Compound	Symmetry	System	Functional	Remark	Result
ordered GaSe0.5S0.5	#166	Cl_S defect, 1 in 8	HSE06+D3(BJ)	doubtful	computed maximum bandgap in the neighbourhood of the Fermi energy 0.566 eV; total magnetic moment per cell 0.500 Bohr magnetons; largest atomic spin magnetic moment 0.045 Bohr magnetons
GaSc6YN8	#25	Va_Sc (q = 0) defect (site 3 of 6), 32-atom cell	DFT-HSE06	doubtful: the moment doesn't fit the electron count, so bands are partly filled on this k-mesh	computed maximum bandgap in the neighbourhood of the Fermi energy 0.861 eV; computed gap between the highest occupied and lowest unoccupied levels 0.000 eV; total magnetic moment per cell 2.75 Bohr magnetons; largest atomic spin magnetic moment 0.493 Bohr magnetons